Sb2Se2Te in R-3m by HSEsol → calculated lowest direct bandgap 0.351 eV